Calculated properties

We ran DFT-HSE06 on Sc$_{3}$OsC$_{4}$ [Immm] (remark: not checked against measurements; the lattice has imaginary phonons at 295 K in one or more functionals) and found that its A$_{FS}$ (sum of spin-up and spin-down) is 15.8 Å⁻², its mean Fermi velocity v$_{F}$ is 5.43 ×10⁵ m/s and its N(E$_{F}$) is 0.217 states/(eV atom).
When Ta$_{3}$B$_{4}$ [Immm] is calculated with LAK (remark: not checked against measurements), the A$_{FS}$ (sum of spin-up and spin-down) is 28.4 Å⁻², the mean Fermi velocity v$_{F}$ is 8.20 ×10⁵ m/s and the N(E$_{F}$) is 0.238 states/(eV atom).
We ran LAK on MoB [I41/amd] (remark: not checked against measurements) and found that its A$_{FS}$ (sum of spin-up and spin-down) is 29.4 Å⁻², its mean Fermi velocity v$_{F}$ is 6.65 ×10⁵ m/s and its N(E$_{F}$) is 0.304 states/(eV atom).